Simulation summary

According to r2SCAN+rVV10, one H2 molecule on free-standing graphene with a 16-atom hole (four rings, fused as in pyrene) whose 10 rim atoms are replaced by O (at the transition state for passing through) has a distance of its centre of mass from the sheet's mid-plane of 1.47 Å, a lateral distance of its centre of mass from the defect's centre of 1.61 Å, an acute angle between the molecule's axis and the sheet's normal of 24 degrees, a Bader charge of the molecule of 0.00 e, a shortest distance from the molecule's H to the sheet's O of 3.39 Å and a H-H bond length in the molecule of 0.742 Å.